Computed values

compound  symmetry  system  functional  remark  harmonic wavenumber [cm-1]
silicon (100)-(2×1) surface with one NH₂ group and one hydrogen atom per dimer and the groups lined up on one side of the row  -  band of the bend of NH bonded to Mo and Si (the higher in wavenumber of 2 such; one mode per cell) at the reacting site after the step N-H* + MoO2Cl2 → N-MoO2Cl* + HCl, slab model with a cell area of 1.2 nm²  r²SCAN+rVV10  the product may have lower forms  1160
α-quartz SiO₂  -  nearest-neighbor C_O–Al_Si pair, charge +3, C1 symmetry, local vibrational mode: the only one, mainly a stretch of O-C  RPBE at r²SCAN's lattice  its lab check passed, but had no case like this; the structure may be metastable in r2SCAN  2276
wurtzite GaN  P63mc  O on N's site next to interstitial H, charge 0, Cs symmetry, local vibrational mode: the 3rd highest of 4  RPBE at r²SCAN's lattice  -  1096
beta-Si3N4  P63/m  C on Si's site next to P on Si's site, charge +1, Cs symmetry, local vibrational mode: the 2nd highest of 5  PBEsol at r²SCAN's lattice  -  1214